Task: estimate the rev-vdW-DF2 result for TiCl4* + H* → TiCl3* + HCl* over the Al-terminated γ-TiAl (110) surface.
Answer: r(Ti···Cl) of the scissile bond in the transition structure 4.07 Å, Cl-H separation at the saddle point for the nascent bond 1.47 Å, abs(ν_imag) at the TS, rigid slab 275 cm⁻¹, q_ads(TS), net Bader charge -1.47 e and ZPE correction to the forward barrier -0.11 eV